hexagonal RuSiZr [P-62m, hexagonal] by r²SCAN → spin polarization of the current (negative for minority spin) 0.0 %, ωp,min over all directions 2.12 eV, plasma frequency maximized over polarization directions 6.36 eV, ρλ figure of merit 15.4 10⁻¹⁶ Ω m², ρ × λ (best axis) 6.7 10⁻¹⁶ Ω m², ρλ along the worst axis 42.5 10⁻¹⁶ Ω m²
tetragonal H9La4 [I4/mmm, tetragonal] by r2SCAN+rVV10 → spin polarization of the current (negative for minority spin) 0.0 %, root-mean-square Fermi speed ⟨v_F²⟩^(1/2) 4.21 10⁵ m/s, ωp,min over all directions 1.78 eV, ρλ figure of merit 28.6 10⁻¹⁶ Ω m², ρ × λ (best axis) 22.2 10⁻¹⁶ Ω m², ρλ along the worst axis 67.3 10⁻¹⁶ Ω m²
tetragonal Al8CaCu4 [I4/mmm, tetragonal] by r2SCAN+rVV10 → spin polarization of the current (negative for minority spin) 0.0 %, root-mean-square Fermi speed ⟨v_F²⟩^(1/2) 7.47 10⁵ m/s, ωp,min over all directions 4.45 eV, ρλ figure of merit 19.4 10⁻¹⁶ Ω m², ρ × λ (best axis) 19.1 10⁻¹⁶ Ω m², ρλ along the worst axis 20.0 10⁻¹⁶ Ω m²
tetragonal CdPd2Pt [P4/mmm, tetragonal] by r²SCAN → spin polarization of the current (negative for minority spin) 0.0 %, ωp,min over all directions 5.83 eV, plasma frequency maximized over polarization directions 6.74 eV, ρλ figure of merit 8.1 10⁻¹⁶ Ω m², ρ × λ (best axis) 6.8 10⁻¹⁶ Ω m², ρλ along the worst axis 9.0 10⁻¹⁶ Ω m²